DFT results

Formula; Case; Functional; Remark; Result
H₃PO₄-driven scission of the Ge–O bond of Ge(GeH₃)(OH)₂–OGeH₃, a cluster model of native germanium oxide, in aqueous solution; 3 further explicit waters, etchant at 1 mol/L, associative path; LC-ωPBE-D3(BJ)/SMD//B3LYP-D4; this method missed its lab check; "maximum Gibbs energy rise from the reactants or any minimum to a later transition state at 25 °C 46.7 kJ mol⁻¹; log10 of the per-bond transition state theory rate in s⁻¹ at 25 °C in 1 M etchant 4.6"
otherwise pristine AlN(101̄0) surface; "reaction NH3(g) + Cl* → NH2* + HCl(g) (exchange with a surface group; the molecule's H atom bonds to the surface group's Cl atom, and the rest of the molecule stays on the surface) at a surface Al atom, a neighbouring N bears H, 1.23 nm² cell"; RPBE//r²SCAN+rVV10; not checked against measurements; "reactant E_ad (negative for exothermic adsorption) -1.54 eV; energy of reaction ΔE_r (reactants and products both separated) 1.35 eV; reaction energy ΔE from non-interacting reactants to adsorbed products, desorption not included 1.02 eV; energy change on desorption of the product molecule (adsorbed → gas) 0.33 eV"
the aqueous cleavage of the Si-N bond of Si(NHSiH3)(NH2)2-NH2 (a cluster model of silicon nitride) by H2PO4⁻; 3 further explicit waters, etchant at 1 mol/L, associative path; r²SCAN-D4/SMD//B3LYP-D4; this method missed its lab check; "ΔG(separated reactants → reactant complex) at 25 °C 2.6 kJ mol⁻¹; G_rel of the 1st TS (forming Si–O bond, 25 °C, zero at separated reactants) 25.1 kJ mol⁻¹; Gibbs free energy of the intermediate (adduct) relative to the separated reactants at 25 °C -25.6 kJ mol⁻¹; ΔG_TS2 relative to the free reactants (Si-N breaking, T = 25 °C) -17.7 kJ mol⁻¹; Gibbs energy ΔG of the post-reactive complex relative to the reactants at infinite separation (25 °C) -63.1 kJ mol⁻¹"
a shorted capacitor of polar (Pca21) Hf0.5Zr0.5O2 (001) between Si-ended MoSi2(001) electrodes; 8 cation planes thick, ordered alloy, tetragonal MoSi2 strained to fit the film, abrupt single-domain model, polarization counted from cubic fluorite; PBEsol on r²SCAN+rVV10 geometries; "the same calculation in r2SCAN+rVV10 missed its lab check; includes any change in the interface's bonding"; change in the interfacial barrier E_C − E_F on ferroelectric switching (P away from minus toward the electrode) -0.92 eV